Calculated properties

magnesium dititanate in Cmcm, #63 was studied in r2SCAN shifted to the HSE06 gap, where its refractive index at 589 nm (along a) equals 1.88, its refractive index at 589 nm (along b) equals 2.03 and its refractive index at 589 nm (along c) equals 1.86. Measurements on it find a refractive index of 2.11 (at 589 nm, least principal value).